First-principles data

Formula & Space group & Case & Theory & Remark & Result \\
\hline
Cu2HgSnTe2Se2 & C2 & (110) surface, terminated by Hg over Te & r2SCAN+rVV10 & - & work function 5.13 eV \\
monoclinic germanium phosphide & C2/m & - & r2SCAN+rVV10 with HSE06 band edges & - & p type limit above valence band -0.33 eV; n type limit below conduction band 0.21 eV \\
Mn3B4 & Immm & aluminum dissolved at low concentration & r²SCAN & it replaces Mn; with a chemical potential of -0.86 eV for the replaced atom & heat of solution from its element 0.27 eV \\
ordered ScTiSb0.5As0.5 & I4mm & (103) surface, terminated by As over ScTi & r²SCAN & - & work function 3.93 eV \\
akimotoite (magnesium metasilicate) & R-3 & N_{O}, at the defect's most favorable μ limit & r2SCAN with HSE06 band edges & - & formation energy with Fermi level in mid gap 1.87 eV \\
BaMg2Ti2O7 & Imm2 & (010) surface, terminated by a half layer of BaO over TiO2, from the bulk band edges & r²SCAN & - & ionization potential 4.59 eV \\
La3Rh4Sn13 & Pm-3n & (110) surface, terminated by a half layer of Rh2Sn over 3 Sn & r²SCAN & - & surface energy 0.78 J/m2 \\
argutite (germanium dioxide) & - & N_{O}-N_{O} complex & PBE0 & - & binding energy (positive if they attract) (N_O(0) + N_O(+3) → N_O–N_O(+3)) 2.78 eV; binding energy (positive if they attract) (N_O(0) + N_O(+2) → N_O–N_O(+2)) 2.32 eV; binding energy (positive if they attract) (N_O(0) + N_O(0) → N_O–N_O(0)) -0.01 eV; binding energy (positive if they attract) (N_O(-1) + N_O(0) → N_O–N_O(-1)) 0.07 eV; binding energy (positive if they attract) (N_O(-1) + N_O(-1) → N_O–N_O(-2)) -0.22 eV \\
CsErCdTe3 & Cmcm & Fe on Er's site, in the growth that favours it most & r2SCAN+rVV10 with HSE06 band edges & - & formation energy with Fermi level at valence band top (charge +1) 1.29 eV; formation energy with Fermi level at valence band top (charge 0) 1.27 eV; formation energy with Fermi level at valence band top (charge -1) 1.93 eV; formation energy with Fermi level at valence band top (charge -2) 4.13 eV \\
Nb2Te3O11 & P21212 & (010) surface, terminated by O over Te, from the bulk band edges & r²SCAN & - & electron affinity 4.61 eV \\
ScV2Al20 & Fd-3m & (111) surface, terminated by 3 Al over VAl3 and, on the other side, terminated by Sc over 3 Al & r²SCAN & - & mean surface energy 1.06 J/m²; mean tensile surface stress averaged over directions 2.4 N/m \\
zinc-blende CdTe & F-43m & interstitial Ti & r2SCAN+rVV10 with HSE06 band edges & further charges may be stable & unpaired electrons (charge +3) 1; unpaired electrons (charge +2) 2; unpaired electrons (charge +1) 3 \\